Simulation summary

| Compound | Symmetry | Case | Method | Average Fermi velocity [×10⁵ m/s] |
|---|---|---|---|---|
| PbNbS2 | P6_3/mmc | crystal structure from r2SCAN | r2SCAN | 9.12 |